Computed values

With r2SCAN, we obtain for the (11-20) surface of BeZrB (space group P-6m2) (8.5 Å film) a surface energy of 2.99 J/m².
Calculations on the (001) surface of lithium iron oxide (LiFeO2) (space group I41/amd) (slab thickness = 4.1 Å) with rigid-ion Morse (force field) yield a surface energy of 2.18 J/m².
With PET-MAD-S 1.6 (machine-learned potential), we obtain for the (11-20) surface of Li2SnN2 (space group P-3m1) (6.5 Å film) a surface energy of 1.47 J/m².
Calculations on the (110) surface of scandium gallium aluminum phosphide (ScGaAl2P4) (space group P4/mmm) (slab thickness = 10.3 Å) with SevenNet-0 (machine-learned potential) yield a surface energy of 0.45 J/m².
Calculations on the (001) surface of Ag2CO3 (space group P21/m) (5.0 Å film) with RPBE (remark: doubtful: it includes the strain energy of another functional's geometry) yield a surface energy of 0.32 J/m².
Calculations on the (100) surface of cobalt nickel silicide (CoNiSi2) (space group Pmn21) (slab thickness = 9.5 Å) with MACE-MPA-0 (machine-learned potential) yield a surface energy of 2.05 J/m².
With PBE, we obtain for the marcasite FeTe2 (010) surface (space group Pnnm) (slab thickness = 9.2 Å) (remark: doubtful: it includes the strain energy of another functional's geometry) a surface energy of 0.83 J/m².
Calculations on the (110) surface of FeNiZnSn (space group P4mm) (4.3 Å film) with PBE yield a surface energy of 0.69 J/m².